Formula; Space group; Functional; Result
TiVB₄; P6/mmm; r2SCAN; energy of formation -0.94 eV per atom
CoFeS₂; Aem2; r²SCAN+rVV10; "electrons per atom (filled shells, Co 3d) 7.6; band centre from the valence band top (filled shells, Co 3d) -2.23 eV; electrons per atom (filled shells, Fe 3d) 6.5; band centre from the valence band top (filled shells, Fe 3d) -3.30 eV; electrons per atom (filled shells, S 3p) 4.7; band centre from the valence band top (filled shells, S 3p) -4.03 eV"
Nb₅Al₃B; P6₃/mcm; r2SCAN; "shear modulus 117 GPa; Young's modulus 286 GPa; Poisson ratio 0.22; density 6.46 g/cm³; hydrostatic bulk modulus 171 GPa; universal anisotropy index 0.03"
Ta3Fe2Ru; P4/mmm; r2SCAN; "log moment slope with log volume 2.13; hydrostatic bulk modulus 232 GPa"
Ba₄Pd₃O₉; P1; r2SCAN; "nearest neighbours (Pd–O) 1.96 Å; nearest neighbours (Ba–O) 2.53 Å"
La₃YSe₄; Cmmm; r²SCAN+rVV10; "elastic constant (C11) 124 GPa; elastic constant (C12) 21.5 GPa; elastic constant (C13) 90.6 GPa; elastic constant (C22) 192 GPa; elastic constant (C23) 19.9 GPa; elastic constant (C33) 124 GPa"
Sr₂MgAl₂; Immm; r2SCAN; site moments (Mg) 0.03 μB
TlCuPu₂O₈; Cmmm; HSE06; computed least direct gap 0.93 eV